Calculated properties

[LC-ωPBE-D3(BJ)/SMD//B3LYP-D4] the aqueous cleavage of the Si-N bond of Si(NH2)2(OH)-NHSiH3 (a cluster model of silicon nitride) by HF with acetic acid, 3 further explicit waters, etchant at 1 mol/L, its parts already together, associative path (remark: this method missed its lab check): Gibbs energy of the fourth intermediate relative to the separated reactants (adduct, 25 °C) = -74.9 kJ/mol, Gibbs energy of the fifth transition state relative to the separated reactants (2 H transfers, 25 °C) = -55.1 kJ/mol, Gibbs energy of the fifth intermediate relative to the separated reactants (adduct, 25 °C) = -92.9 kJ/mol, Gibbs energy of the sixth transition state relative to the separated reactants (Si-N breaks, 25 °C) = -71.7 kJ/mol, Gibbs energy of the product complex relative to the separated reactants (25 °C) = -109.6 kJ/mol